r²SCAN gives tetragonal Sr₂GeO₄ (space group I4/mmm, No. 139) a formation energy from the elements of -2.67 eV/atom. r²SCAN predicts that a (101̄)-oriented surface of monoclinic Cd₇ZnIn₁₆Br₃₂ (cadmium zinc indium bromide) (space group C2/m, No. 12) has an ionisation energy of 5.60 eV. r²SCAN gives monoclinic intermetallic La₆Ir₃Pd(102̄) surface (space group P2₁/m, No. 11) an electron work function of 2.81 eV. GGA-PBEsol predicts that tetragonal AgCd₂AlS₄ (silver cadmium aluminum sulfide) (space group I4̄2m, No. 121) has a shear modulus of 19 GPa and a Young's modulus of 53 GPa.